Compound; Method; Remark; Standard deviation over sites beside voids of the lowest single-hop barrier (charge 0, N2 moves to another place) [eV]
interstitial N2 molecule in a-GaZnO with Ga:Zn = 2:1; HSE06 (relaxed in HSE06); "a learned potential made the glass; not checked against measurements; a lower hop is often missed; one hop doesn't show how mobile it is"; 0.52